Computed values

## As1 Li5 O5 in C2/m
HSE06 results
volume: 9 A^3/atom

## C1 Mo3 N3 Nb1 in P3m1
r²SCAN results
D(E) averaged from about 0.2 eV below to about 0.2 eV above EF: 0.322 states/eV per atom

## Be1 Rb1 Sb1 in P63/mmc
r2SCAN+D4 results
directional harmonic mean hole mass ⟨1/mh*⟩⁻¹: 0.280 m_e

## Cs2 Pd1 Te2 in Immm
LAK results
theoretical band gap Eg: 1.1 eV

## HfZr2SiO8 in Immm
SevenNet-0+D3(BJ) (machine-learned potential) results
volume: 12 A^3/atom

## Ag1 Hf1 in P4/nmm
PBEsol results
D(E) averaged from about 0.2 eV below to about 0.2 eV above EF: 0.525 states/eV per atom
average Fermi velocity: 5.027 10⁵ m/s

## Fe1 Hf1 Mg4 in F-43m
SevenNet-l3i5 (machine-learned potential) results
remark: not the ground state
E_f: 0.5 eV per atom

## Cd1 O6 Sn1 Zn3 in R3m, +4.5% [1-100]/[0001] shear strain
r²SCAN results
⟨dNN⟩: 2.017 Å
shortest Sn–neighbor distance in the first coordination shell: 2.030 Å
longest Sn–X distance (X = first-shell neighbor): 2.267 Å